## (110)-oriented tetragonal PdNbZr2 surface (space group P4/mmm), 7.1 Å thick film
r2SCAN+SOC results
work function: 4.07 eV

## orthorhombic Zn2CdTe3 (space group C2221), mercury-for-zinc substitution (Hg(Zn)) (site 2 of 2), 1 of 8 replaced
SevenNet-0 (machine-learned potential) results
energy of substitution: 0.64 eV

## (10-10)-oriented hexagonal Ga2PdHf6 surface (space group P-62m), 13.5 Å thick film
DFT-LDA results
remark: doubtful: it includes the strain energy of another functional's geometry
surface energy σ: 2.40 J/m^2

## orthorhombic VNbTaGe2 (space group Pmc21)
PET-OMAD-S (machine-learned potential) results
GH: 83.63 GPa
Hill-averaged Young's modulus: 216.7 GPa
maximum zone-centre vibrational frequency of the computational cell: 299.6 1/cm
energy relative to the composition-weighted average of TaNb2Ge2 and TaV2Ge2 in their P4/mbm forms: 14.04 meV/atom
polycrystalline Poisson's ratio ν (Hill average): 0.296
polycrystalline longitudinal sound velocity: 5.344 km/s